{"formula": "Mg2CrO4", "sg": "Pbcm", "xc": "HSE06", "computed bandgap energy [eV]": 1.86}
{"formula": "Rb3Ba5Ni4Ir4O24", "sg": "P-6m2", "xc": "r2SCAN", "computed bandgap energy [eV]": 0.00}
{"formula": "ZrMo2O6", "sg": "Pnnm", "xc": "r2SCAN", "computed bandgap energy [eV]": 0.79}
{"formula": "cesium metaphosphate", "sg": "I-4", "xc": "r²SCAN0", "computed bandgap energy [eV]": 8.13}
{"formula": "Ag2CuF6", "sg": "P2/m", "xc": "HSE06", "computed bandgap energy [eV]": 1.93}
{"formula": "ScInN", "sg": "P4/nmm", "xc": "r²SCAN+rVV10", "computed bandgap energy [eV]": 0.00}
{"formula": "AgSbTeO6", "sg": "Imma", "xc": "r²SCANh", "computed bandgap energy [eV]": 1.65}
{"formula": "Mo7N24", "sg": "Im-3m", "xc": "r2SCAN", "computed bandgap energy [eV]": 0.00}